{"compound": "F-terminated α-quartz SiO2(0001) (9.7 F/nm²)", "system": "etch step (*O)SiF3 + HF(g) → *OH + SiF4(g) (HF breaking the last Si-O back bond; once the site has reacted with 1 HF), supercell cross-section 1.44 nm²", "method": "HSE06-D3(BJ)//r²SCAN+rVV10 with a ωB97M-V cluster correction", "remark": "not checked against measurements", "reactant adsorption energy (negative if bound) [eV]": -0.24, "ΔE (separated reactants → separated products) [eV]": -0.11, "E(adsorbed products) − E(separated reactants) [eV]": -0.53, "energy required to desorb the volatile reaction product [eV]": 0.42}
{"compound": "otherwise hydrogen-terminated Si(110) surface", "system": "reaction AsH3(g) → AsH2* + H* (dissociative adsorption) at two top atoms that surface each other across a trough (bare Si and bare Si), periodic surface cell, 1.25 nm²", "method": "r²SCAN+rVV10", "remark": "not checked against measurements", "adsorption energy before reaction (negative if bound) [eV]": -0.23, "reaction energy from separated reactants to product [eV]": -2.64}